{"compound": "hydroxylated monoclinic HfO2(-111) surface (2.3 terminal OH/nm², 2.3 bridging OH/nm²)", "system": "I atom (in HHfI2O; bonded to Hf, and to Hf of the surface; accepting an H bond from O) of the adsorbed product of the step O-HfI3* + H2O → O-HfI2(OH)* + HI (earlier: HfI4 binds at O-H and loses I as HI), adsorbed at a surface density of 0.76 × 10¹⁴ per cm²", "method": "r²SCAN+rVV10", "remark": "the product may have lower forms", "iodine–hafnium bond length [angstrom]": 3.07, "I–Hf bond length to the surface [angstrom]": 3.11, "H-bond distance as acceptor, measured to the H on the donor O [angstrom]": 2.93, "height above the topmost non-hydrogen atom of the adsorbate-free surface [angstrom]": 1.4}
{"compound": "Si(100)-(2×1), with one OH and one H on each dimer, and every OH on the same side of the row", "system": "I atom (bonded to Hf; one of 4 alike) of intact adsorbed HfI4, coverage 0.85 per nm²", "method": "r²SCAN+rVV10", "iodine–hafnium bond length [angstrom]": 2.69, "height above the topmost non-hydrogen atom of the adsorbate-free surface [angstrom]": 4.5}
{"compound": "β-Si3N4(0001) with 6.0 NH2 and 6.0 NH per nm²", "system": "I atom (in HfI3; bonded to Hf; accepting an H bond from N; one of 3 alike) of the adsorbed product of the step N-H* + HfI4 → N-HfI3* + HI, coverage 0.67 per nm²", "method": "r²SCAN+rVV10", "remark": "the product may have lower forms", "iodine–hafnium bond length [angstrom]": 2.90, "H-bond distance as acceptor, measured to the H on the donor N [angstrom]": 2.84, "height above the topmost non-hydrogen atom of the adsorbate-free surface [angstrom]": 2.4}
{"compound": "bare Mo(110)", "system": "I atom (bonded to Hf, and to 3 Mo of the surface; one of 3 alike) of intact adsorbed HfI4, coverage 0.89 per nm²", "method": "r²SCAN+rVV10", "remark": "partly dissociated, with a bond stretched by over 18%", "iodine–hafnium bond length [angstrom]": 3.07, "length of the shortest bond from iodine to surface molybdenum [angstrom]": 2.88, "max. I-Mo bond length (adsorbate-substrate) [angstrom]": 3.00, "height above the topmost non-hydrogen atom of the adsorbate-free surface [angstrom]": 2.4}
{"compound": "α-cristobalite SiO2(101) with 4.9 single silanols per nm²", "system": "I atom (in H2HfI2N; bonded to Hf; one of 2 alike) of the adsorbed product of the step O-HfI3* + NH3 → O-HfI2(NH2)* + HI (earlier: HfI4 binds at O-H and loses I as HI), coverage 0.61 per nm²", "method": "r²SCAN+rVV10", "remark": "the product may have lower forms", "iodine–hafnium bond length [angstrom]": 2.72, "height above the topmost non-hydrogen atom of the adsorbate-free surface [angstrom]": 3.0}
{"compound": "Ru(0001)-(2×2) with 0.25 ML of O in hcp sites", "system": "I atom (bonded to Hf) of intact adsorbed HfI4, adsorbed at a surface density of 0.99 × 10¹⁴ per cm²", "method": "r²SCAN+rVV10", "remark": "partly dissociated, with a bond stretched by over 18%; a bond of the surface opens", "iodine–hafnium bond length [angstrom]": 2.75, "height above the topmost non-hydrogen atom of the adsorbate-free surface [angstrom]": 4.0}